First-principles data

| compound | symmetry | system | theory | result | experiment |
|---|---|---|---|---|---|
| K3Br2Cl | Cmcm, orthorhombic | - | DFT-PBEsol | lowest optical phonon frequency at Γ (imaginary shown as negative) 60.45 cm^-1; average high-frequency dielectric constant 2.543; isotropically averaged refractive index n(λ → ∞) 1.595 | - |
| 4H-ZnS | P63mc | +0.5% uniaxial strain along [0001] | vdW-DF | calculated band gap E_g 2.12 eV | unstrained ZnS (4H, P63mc): band gap 3.85 eV |